crystal	symmetry	system	method	remark	result	expt.
monoclinic Ir₃Ni₃Ca₂Sr	No. 5	-	r²SCAN	-	G 55 GPa; elastic modulus (E) 146 GPa	-
triclinic ZrPt₂Ce₈O₂₀	No. 1	-	r2SCAN+U	-	bulk modulus 176 GPa	-
rhombohedral Cu₃Cs₃Sb₂O₈	No. 166	-	HSE	-	calculated band gap 2.91 eV	-
Ru4Ta5O18	P42/mnm	(001) surface	r²SCAN	-	surface energy σ 1.71 J m-2	-
orthorhombic CuLuSe₂	No. 62	-	r²SCAN	-	calculated smallest direct gap 1.67 eV	-
(110) orthorhombic CoSbSe surface	No. 31	-	RPBE	-	energy of hydrogen adsorption with the revised Perdew–Burke–Ernzerhof (RPBE) functional 0.02 eV	-
GdGe39AsSe32S7	P1	-	r²SCAN	-	heat of formation -0.21 eV/atom	-
Na2Pt3P	R-3m	(0001) surface	r²SCAN	on (0001), O next to Na, H to Na and Pt	DFT-r2SCAN reaction barrier for H₂O dissociation starting from the free molecule and clean surface 0.36 eV; activation barrier Ea for H₂O(ads) dissociation calculated with the r2SCAN functional 1.06 eV; r2SCAN TS energy for H₂O dissociation relative to the gas-phase molecule and clean surface 0.36 eV	-
LiMoO2(AsO4)	Pna21	-	r2SCAN+rVV10	-	theoretical density 3.75 g/cm3; energy above the convex hull of competing phases 61 meV/atom; energy of cohesion 4.94 eV/atom	density 4.43 g/cm³ (X-ray density)
(210) tetragonal TiMg₂O₄ surface	No. 91	-	r²SCAN	-	surface energy σ 1.51 J m-2	-
triclinic Li₅Ag₃Be₄F₁₆·4H₂O	No. 1	-	HSE	-	calculated smallest direct gap 4.44 eV; calculated band gap in the presence of spin-orbit coupling 4.31 eV	-
Be6CdH12	R-3	-	r2SCAN+rVV10	-	heat of formation -0.01 eV/atom	-